crystal	case	functional	remark	result
a-InGaZnO4 model prepared by cooling at 3 K/ps	O atom (bonded to 1 In and 2 Ga; 3.23 Å from the defect) at an O vacancy (charge +2; the missing O was bonded to 3 In; nearest metals In at 1.9 Å, In at 2.3 Å, In at 2.3 Å, Ga at 3.0 Å and Ga at 3.5 Å)	r2SCAN	such values missed their lab check; a learned potential made the glass	¹⁷O quadrupolar coupling constant C_Q 2.26 MHz; quadrupolar asymmetry 0.47
cleavage of the Ge–Si bond by aqueous F⁻ in the Ge(SiH3)(OH)2-SiH3 cluster model of SiGe	6 additional explicit water molecules, 1 M etchant, associative pathway, not the lowest path found	LC-ωPBE-D3(BJ)/SMD//B3LYP-D4	this method missed its lab check; rough, as a constrained structure stands in for a saddle; ωB97M-V's barriers for Ge and SiGe are far above those from measured etch rates	Gibbs free energy barrier at 25 °C (largest rise from the reactants or any preceding minimum) 141.8 kJ mol⁻¹
formation of RhH(NH2)Cl(PF3)2 from RhCl(PF3)2 and NH3 by gas-phase oxidative addition	-	transition-state theory with Eckart tunneling on PW6B95-D3(BJ)//ωB97X-D3(BJ)	the same calculation in ωB97M-V missed its lab check on rates; may be far slower at low pressure; the pair may be trapped as a complex	log₁₀ of the rate coefficient in cm³ molecule⁻¹ s⁻¹ at 100 °C in the high-pressure limit -22.2; log₁₀ of the rate coefficient in cm³ molecule⁻¹ s⁻¹ at 200 °C in the high-pressure limit -20.4; log₁₀ of the rate coefficient in cm³ molecule⁻¹ s⁻¹ at 300 °C in the high-pressure limit -19.2; log₁₀ of the rate coefficient in cm³ molecule⁻¹ s⁻¹ at 400 °C in the high-pressure limit -18.3
Si	hydrogen–tin defect pair (H_i–Sn_Si), charge -1, atom: Sn with 4 Si at 2.56 to 2.70 Å, part of the defect	r2SCAN ΔSCF	such values missed their lab check, which had only other elements; one k-point can split like atoms by about 0.3 eV	Sn 3d core-level shift with respect to Sn_Si in the 0 charge state -0.71 eV; initial-state contribution to the Sn 3d core-level shift relative to substitutional Sn on the Si site in charge state 0 -0.62 eV; final-state component of the Sn 3d CLS (vs. Sn_Si with q = 0) -0.09 eV